First-principles data

We ran HSE06 on a Zn vacancy with added H near the interface of amorphous Al2O3 on ZnO(11-20) (within ZnO, 2.3 Å from interface no. 1) (remark: one site in one model; not checked against measurements) and found that its binding energy (positive if bound) relative to interstitial H 5.5 Å into the ZnO, Fermi level at mid-gap of ZnO is 2.52 eV and its energy gained by moving H from an interstitial site 5.5 Å into ZnO to the bound site, E$_{F}$ at the conduction-band edge of ZnO is 2.62 eV.